When the Mg-Si pair (MgC–SiC) in cubic diamond (C) (charge +1, spin 1/2, about Cs symmetry, nucleus: C with 3 C at 1.47 to 1.66 Å and 1 Mg at 1.82 Å, 2.97 Å from the atom with the most spin, mean of 2 alike) is calculated with DD-PBE0 on HSE06 geometries (remark: probably depends on the cell's size), the isotropic ¹³C hyperfine coupling a is 6.67 MHz, the axial ¹³C hyperfine coupling b (A∥ = a + 2b) is 5.42 MHz and the net spin on the atom (in its Voronoi cell) is 0.042 electrons.

When Mg on Si's site next to P on C's site in 4H-SiC (P63mc) (4H polytype, charge +1, spin 1, on the quasi-cubic site of C and the quasi-cubic site of Si, about Cs symmetry, nucleus: C with 4 Si at 1.87 to 1.90 Å, 2.85 Å from the atom with the most spin, mean of 2 alike) is calculated with DD-PBE0 on HSE06 geometries, the isotropic ¹³C hyperfine coupling a is 4.90 MHz, the axial ¹³C hyperfine coupling b (A∥ = a + 2b) is 2.84 MHz and the net spin on the atom (in its Voronoi cell) is 0.052 electrons.